At the B3LYP-D4/C-PCM with no outer waters level, [In(C2H3N3)2(OH)(H2O)3]2+ in water (octahedral, singlet, ligand bound by 2 ring N, protonated at ring N ×2; ligand, in any protonation state: 1,2,4-triazole) shows a bond length from In to the ligand's ring N of 2.240 Å, a bond length from In to hydroxide of 2.060 Å, a shortest bond length from In to water of 2.269 Å and a longest bond length from In to water of 2.291 Å.